Crystal  Space group  System  Functional  Remark  Result
α-cristobalite SiO2(101) surface with 4.9 single silanol groups per nm²  -  band of the bend of OH bonded to Mo (mixed with the torsion of OH bonded to Mo; the lower in wavenumber of 2 such; one mode per cell) at the reacting site after the step O-MoCl3(OH)* + H2O → O-MoCl2(OH)2* + HCl (earlier: MoCl5 binds at O-H and loses Cl as HCl, then H2O replaces the grafted group's Cl with OH, releasing HCl), A_cell = 1.6 nm²  rev-vdW-DF2  not checked against measurements; the product may have lower forms  IR intensity per cell with the field normal to the surface 0.1 km/mol
SiC  P63mc  cleavage on the (0001) plane, wurtzite structure, cut between atomic planes 1.90 Å apart, with Si outermost on one side and C on the other  HSE06 on r2SCAN geometries  not checked against measurements; may depend on the slab's thickness  work of cleavage into two relaxed (1×1) surfaces 7.33 J m-2
β-Si3N4(0001) with 6.0 NH2 and 6.0 NH per nm²  -  band of the N-H stretch of NH bonded to two Si (one mode per cell) at the reacting site after the step N-H* + HfBr4 → N-HfBr3* + HBr, 1.5 nm² cell  rev-vdW-DF2  the product may have lower forms  mean bond length ⟨r⟩ of the stretching bonds 1.023 Å
the reaction CH3CH2I* → CH3CHI* + H* on Pt(111)  -  -  harmonic transition-state theory on r2SCAN+rVV10//rev-vdW-DF2  the same calculation in rev-vdW-DF2 missed its lab check on barriers  log10 of the forward rate constant in s⁻¹ at 200 °C 3.3; log10 of the forward rate constant in s⁻¹ at 300 °C 5.0; log10 of the forward rate constant in s⁻¹ at 400 °C 6.1; 300 °C reverse rate constant per site at unit coverages, log10(k/s⁻¹) 0.6; common logarithm of the reaction probability per molecule striking the surface from the gas at 300 °C 0.0
amorphous indium-gallium oxide (2:1 In:Ga)  -  O atom (bonded to 1 In and 2 Ga; to 2 In and 2 Ga without the defect; 2.00 Å from the defect) at interstitial H (charge +1; as a hydroxyl; nearest metals In at 2.5 Å, Ga at 2.6 Å, In at 2.6 Å, Ga at 2.8 Å and In at 2.8 Å)  DFT-r2SCAN  not checked against measurements; a learned potential made the glass; without the cell's charged background, about 0.2 eV higher per unit of positive charge; with the core hole its sign may differ  initial-state O 1s core-level binding energy shift relative to the O average in the defect-free film 0.17 eV; initial-state ΔBE(O 1s) vs. the same atom without the defect 0.01 eV
In-Ga-Zn oxide (amorphous, 2:1:3 metal atomic ratio)  -  Zn atom (bonded to 4 O; 3.13 Å from the defect) at an O vacancy (charge +2; the missing O was bonded to 2 In and 1 Zn; nearest metals Zn at 2.1 Å, In at 2.4 Å, In at 2.8 Å, Zn at 3.1 Å and Zn at 3.1 Å)  DFT-r2SCAN  such values missed their lab check; a learned potential made the glass; includes a lasting rearrangement of the glass  electric quadrupole interaction constant C_Q(⁶⁷Zn) 18.3 MHz; EFG asymmetry parameter η 0.19
reaction Co(iPr-amd)2* → Co(iPr-amd)* + iPr-amd* on Si-terminated CoSi2(111) precovered with 4.0 I per nm²  -  1.49 nm² cell, iPr-amd: N,N'-diisopropylacetamidinate  harmonic transition-state theory on optB88-vdW//rev-vdW-DF2  the same calculation in rev-vdW-DF2 missed its lab check on clean surfaces' barriers; a lower path may have been missed; may be too fast, as any rise to the separated fragments isn't counted  log10 of the forward rate constant in s⁻¹ at 200 °C -6.6; log10 of the forward rate constant in s⁻¹ at 300 °C -3.6; log10 of the forward rate constant in s⁻¹ at 400 °C -1.5
beta-Ga2O3  -  Mo substitutional on Ga, Ga site, CN = 4 (O), d_avg = 1.84 Å, M = 0 μB (q = +3), 1 μB (q = +2), metastable at q = +2  DFT-HSE06  -  E(3+/2+) - E_VBM 1.74 eV; E_CBM - E(3+/2+) 2.47 eV
4-atom Zn cluster on hydroxylated α-Al2O3(0001), with 15.3 bridging OH per nm²  -  lowest-energy structure found, unreacted with the surface  r2SCAN+rVV10  this method missed its lab check  −E_form per atom of the adsorbed cluster, relative to isolated adatoms (positive = stable) 0.32 eV; detachment energy of one atom to an isolated adatom 0.82 eV; energy per atom relative to the bulk metal 1.09 eV; mean adsorption energy per atom relative to free atoms (positive = exothermic) 0.59 eV; dissociation energy into adsorbed 2-atom and 2-atom clusters 1.25 eV
diamond cubic Si  Fd-3m  Te on Si's site next to Zn on Si's site, charge +1, spin 1/2, about Cs symmetry, nucleus: Si with 4 Si at 2.35 to 2.36 Å, 3.78 Å from the atom with the most spin, mean of 2 alike  DFT-HSE06  probably depends on the cell's size; the isotropic part lacks core polarization  ²⁹Si a_iso -3.22 MHz; ²⁹Si dipolar hyperfine coupling T (A∥ = a_iso + 2T) -2.38 MHz
BiSbTe3  P2/m  Sn substitutional on Te, ordered alloy, 2n, first shell of 1 Sb plus 2 Bi averaging 3.04 Å  DFT-HSE06  an unsure finite-size correction; spin-orbit coupling matters here, and is left out; this method missed its lab check  E(0/2−) - E_VBM 0.22 eV; E_CBM - E(0/2−) 0.41 eV
the reaction Ti(cyclo[CCHCHCHCH])(CH3)2(Cp)* → Ti(CH3)2(Cp)* + cyclo[CCHCHCHCH]* on Si-terminated TiSi(210) (axes b < c < a)  -  -  harmonic transition-state theory on rev-vdW-DF2  this method missed its lab check on barriers; an adsorbate's ring lies on the surface, and has nearly left its metal  log10 of the forward rate constant in s⁻¹ at 200 °C 2.5; log10 of the forward rate constant in s⁻¹ at 300 °C 4.2; log10 of the forward rate constant in s⁻¹ at 400 °C 5.3
F-43m AlAs with [Sn_Al] = 1.4×10²¹ cm⁻³ (6.25% of Al sites)  -  periodically doped with neutral impurities, r2SCAN cell parameters from before doping, excluding SOC  HSE06 on r2SCAN geometries  not checked against measurements  ΔE_VBM (doped minus undoped, host cores aligned) -0.059 eV; Bloch spectral weight of the VB edge 98 %; Sn-projected weight of the valence-band edge 2.1 %; energy shift of the bottom of the conduction band on doping, with the cores of the host atoms lined up -0.109 eV; Bloch spectral weight of the CB edge 99 %; percentage contribution of tin to the conduction band minimum (CBM) 8.1 %
Cu  Fm-3m  ordered alloy with germanium at a site fraction x = 1/16 on the copper sublattice, neutral Im-3m Cu15Ge cell, [110] uniaxial tensile loading, all other stresses relaxed to zero  DFT-r2SCAN  -  interatomic distance for the most elongated Cu–Cu neighbor pair under 8.1% tensile strain 2.774 Å; interatomic distance for the most elongated Cu–Cu neighbor pair under 8.8% tensile strain 2.790 Å; interatomic distance for the most elongated Cu–Cu neighbor pair under 10% tensile strain 2.822 Å
Ni3Si  Pm-3m  mode I cleavage on (111), AuCu₃-type structure, d = 2.00 Å at the cleavage plane, both halves Ni+Si-terminated  DFT-r2SCAN  r2SCAN probably overstates the clean faces' magnetism  unrelaxed separation energy at an opening displacement of 1.4 Å 3.312 J m-2; unrelaxed separation energy at an opening displacement of 1.9 Å 3.831 J m-2; unrelaxed separation energy at an opening displacement of 2.6 Å 4.136 J m-2; unrelaxed separation energy at an opening displacement of 3.6 Å 4.264 J m-2; rigid separation energy in the large-separation limit 4.306 J m-2
the reaction Al(acac)(CH3)* → Al(CH3)* + acac* on Al/Cu-terminated θ-CuAl2(101)  -  acac: acetylacetonate  optB88-vdW//rev-vdW-DF2  the same calculation in rev-vdW-DF2 missed its lab check; a much lower path may exist; DFT didn't follow the whole path  activation energy from the adsorbed reactant 1.50 eV
Ru(0001), with a quarter layer of O in hcp hollows (2×2)  -  surface Ru atom (bonded to 9 Ru, and to C of the adsorbate; 1.2 Å below the adsorbate-free surface's top heavy atom) beside the adsorbed product of the step InMe3 → InMe2* + Me*, coverage 0.99 per nm²  r2SCAN+rVV10  the product may have lower forms  Ru-Ru bond length (min) 2.59 Å; maximum bond distance r_max(Ru–Ru) 2.72 Å; bond length between surface Ru and adsorbate C 2.15 Å
H-Ge(110) surface with each top Ge atom singly terminated  -  etch step (*Ge)(*GeH)2GeH + Br2(g) → (*GeH)2GeHBr + *GeBr (Br2 breaking the Ge-Ge back bond), 1.36 nm² slab model  r2SCAN+rVV10  -  change in outward dipole moment per cell after the reaction step and removal of any gaseous product, relative to the surface before the step -0.39 e Å
HCOOH* dissociation to HCO* + OH* on Mo(110) with 2.3 acac/nm² preadsorbed  -  1.75 nm² cell, acac: acetylacetonate  optB88-vdW//rev-vdW-DF2  the same calculation in rev-vdW-DF2 missed its lab check on clean surfaces' barriers; the layer has a lower arrangement that the search missed; the clean surface's cell may differ in width  TS energy shift, covered minus clean surface, gas-referenced 0.86 eV
In-Ga-Zn oxide (amorphous, 1:1:4 metal atomic ratio)  -  Zn atom (bonded to 4 O at 1.96 to 2.07 Å), defect-free, melt-quenched sample 6  r2SCAN with semicore states  such values missed their lab check; a learned potential made the glass  electric quadrupole interaction constant C_Q(⁶⁷Zn) 13.7 MHz
aqueous-phase H2O2 oxidation of the SiH(SiH3)2-SiH3 cluster model of Si at its Si-Si bond  -  no additional explicit waters, 1 M etchant, concerted oxidation  ωB97M-V/C-PCM//B3LYP-D4  this method missed its lab check; the change with temperature is unreliable  log10 of the pseudo-first-order Eyring rate constant per bond in s⁻¹ at 80 °C and 1 mol/L etchant -13.3
gaseous SiMe3(SH)  -  name: trimethyl(sulfanyl)silane  G0W0@ωB97X-D3(BJ)//ωB97X-D3(BJ)  not checked against measurements  binding energy of occupied level 9 counted down from the HOMO, degenerate levels counted once 22.1 eV; binding energy of occupied level 10 counted down from the HOMO, degenerate levels counted once 22.3 eV; binding energy of occupied level 11 counted down from the HOMO, degenerate levels counted once 23.3 eV
θ-TaN(0001) with a full layer of NH in the next N sites and adsorbed W(CO)6  -  not dissociated, surface concentration 1.12E14 cm-2  vdW-DF2  not checked against measurements; an idealized termination  E_slab+ads − E_slab − E_ads,free -0.43 eV
parallel bilayer of Bi2Te3 in AbCaB BcAbC stacking  -  sites labeled bottom to top, uppercase for anions and lowercase for cations  DFT (LDA)  not checked against measurements  energy relative to AbCaB CaBcA stacking 196.98 meV per unit cell; interlayer gap Δz between the interfacial atomic planes 3.716 Å
In-Ga-Zn oxide (amorphous, 3:2:1 metal atomic ratio)  -  O atom (bonded to 2 In, 1 Ga and 1 Zn; 3.12 Å from the defect) at interstitial H (charge +1; as a hydroxyl; nearest metals In at 2.5 Å, In at 2.5 Å, In at 2.6 Å, In at 3.1 Å and Ga at 3.3 Å)  DFT-r2SCAN  such values missed their lab check; a learned potential made the glass  ¹⁷O quadrupole coupling constant (C_Q) 2.04 MHz; EFG asymmetry parameter η 0.66
reactant complex of the gas-phase protolysis Ru(acac)2(CO)2 + CH3CH(CH3)OH → Ru(CH3CH(CH3)O)(acac)(CO)2 + Hacac  -  singlet; Hacac: acetylacetone (enol), acac: acetylacetonate  ωB97M-V//ωB97X-D3(BJ)  not checked against measurements  enthalpy change from the free reactants at 298 K -35.0 kJ/mol
the reaction Ir(C2H4)2(Cp)* + O* → Ir(cyclo[CCHCHCHCH])(C2H4)2* + OH* on Ir(111)  -  -  harmonic transition-state theory on rev-vdW-DF2  this method missed its lab check on barriers; an adsorbate's ring lies on the surface, and has nearly left its metal; a lower path, on which other bonds change too, may exist  300 °C reverse rate constant per site at unit coverages, log10(k/s⁻¹) -13.2
monoclinic ZrO2  P21/c  Al on Zr's site next to N on O's site, charge -1, spin 1/2, on the O site with 3 Zr at a mean 2.09 Å, about C1 symmetry, nucleus: O with 4 Zr at 2.13 to 2.31 Å, 3.07 Å from the atom with the most spin  DFT-HSE06  this charge is never the stable one  isotropic ¹⁷O HFCC -4.50 MHz; electron–nuclear dipolar coupling constant T for ¹⁷O (A∥ = A_iso + 2T) -1.94 MHz; quadrupolar coupling constant χ of oxygen-17 -0.68 MHz; EFG asymmetry parameter η 0.19; spin density integrated over the atom's Voronoi cell 0.012 electrons; local s-channel spin population (PAW-sphere projection) 0.001 electrons
alpha-quartz GeO2  P3_121  interstitial Ga (Ga_i) diffusion, path: the lowest for long-range travel along one line, charge +3  DFT-HSE06  a rival form or path lies close; not checked against measurements  lowest principal component of the activation elastic dipole tensor, transition state minus the orientation average of the ground state (positive if the crystal expands) -2.9 eV; intermediate principal component of the activation elastic dipole, saddle point minus orientation-averaged ground state (positive if it expands the crystal) -0.4 eV; highest principal value of the activation elastic dipole tensor (saddle point minus orientation-averaged ground state, positive for expansion) 2.1 eV
vapor-phase conversion of MoF5 and AlH(CH3)2 into MoHF4 and Al(CH3)2F by exchange of ligands  -  -  ωB97M-V//ωB97X-D3(BJ)  not checked against measurements  ΔHr(T = 298 K) -110.5 kJ/mol; reaction Gibbs free energy (T = 100 °C, p = 1 bar) -110.8 kJ/mol; reaction Gibbs free energy (T = 200 °C, p = 1 bar) -111.2 kJ/mol; reaction Gibbs free energy (T = 300 °C, p = 1 bar) -111.7 kJ/mol; reaction Gibbs free energy (T = 400 °C, p = 1 bar) -112.1 kJ/mol
amorphous indium-zinc oxide (1:5 In:Zn)  -  O atom (neighbours Zn at 1.99 Å (which has 5 O), Zn at 2.00 Å (4 O), Zn at 2.01 Å (4 O), Zn at 2.03 Å (4 O)), defect-free, melt-quenched sample 3, broadened by 1 eV, energy scale aligned to the experimental peak of ZnO  LAK with a full core hole on r2SCAN geometries  not checked against measurements; a learned potential made the glass  O K-edge absorption cross section at the 1st of 3 peaks 1.04 Mb; O K-edge absorption cross section at the 2nd of 3 peaks 0.40 Mb; oxygen K-edge X-ray absorption cross section at peak 3 of 3 0.41 Mb
bixbyite In2O3  Ia-3  complex of a Ga substitutional on In and a missing In atom, 6-fold O-coordinated In site (mean distance 2.19 Å) and 6-fold O-coordinated In site (mean distance 2.19 Å), total magnetic moment 2 μB for q = +1 and 1 μB for q = 0  DD-r2SCAN  the same atoms are lower as another defect; the host also self-traps holes; from an extrapolated curve; such barriers missed their lab check, and real ones can be far lower  classical thermal barrier for hole capture from the 1D configuration-coordinate model, starting charge state 0 0.04 eV